single H2O inserted as an intact molecule or an OH pair into a low-density (5.53 g/cm³) a-InGaZnO₄ model by HISS (remark: a learned potential made the glass; not checked against measurements, and a related check on crystals missed) -> standard deviation over sites beside voids of the energy of two hydroxyls relative to the undissociated molecule 0.48 eV
single H₂O (molecular or dissociated into 2 OH) in a-GaZnO (Ga:Zn = 1:2) by HSE06 hybrid DFT (remark: a learned potential made the glass; not checked against measurements, and a related check on crystals missed) -> standard deviation over sites beside voids of the energy of two hydroxyls relative to the undissociated molecule 0.24 eV
water interstitial (H2O or 2 OH) in amorphous In-Ga-Zn oxide of atomic ratio In:Ga:Zn = 1:4:1 by HSE06 hybrid DFT (remark: a learned potential made the glass; not checked against measurements, and a related check on crystals missed) -> standard deviation over sites beside voids of the energy of two hydroxyls relative to the undissociated molecule 0.35 eV
single H₂O (molecular or dissociated into 2 OH) in a-GaZnO (Ga:Zn = 5:1) by HSE06 hybrid DFT (remark: a learned potential made the glass; not checked against measurements, and a related check on crystals missed) -> standard deviation over sites beside voids of the energy of two hydroxyls relative to the undissociated molecule 0.26 eV